- K6MgPbS12Sc4 in P2/m: HSE computed energy gap 1.22 eV
- Cr2ScZn in P4mm: r²SCAN density 5.63 g/cm³, formation energy with respect to competing phases 95 meV/atom, cohesive energy 3.23 eV atom⁻¹, electronic density of states at the Fermi level N(E_F) 0.41 per eV per atom
- AlV2F9 in P-3m1: r2SCAN+U bulk modulus K 120 GPa
- Ga3GeY in Pnma: r²SCAN density 5.80 g/cm³, formation energy with respect to competing phases -7 meV/atom, cohesive energy 3.78 eV atom⁻¹, electronic density of states at the Fermi level N(E_F) 0.22 per eV per atom